Calculated properties

Compound & Space group & System & Method & Rough share of the projected density of states at the Fermi level (on Hf) [%] & Rough share of the projected density of states at the Fermi level (on Al) [%] \\
\hline
intermetallic HfAl & #63 & random vacancies on the Hf sublattice, 6.2 per 100 lattice sites, or 12% of the Hf sites & r²SCAN on PBEsol geometries & 91 & 9 \\